Computed values

## Cu2 Pt1 S4 (Imma, no. 74)
r²SCAN results
average QTAIM charge of Cu: 0.68 e
average QTAIM charge of Pt: 0.56 e
average QTAIM charge of S: -0.48 e

## Au4 Ca3 In1 (R-3m, no. 166)
r²SCAN results
optical reflectivity R at 450 nm: 62 %
optical reflectivity R at 550 nm: 68 %
optical reflectivity R at 633 nm: 71 %
optical reflectivity R at 650 nm: 72 %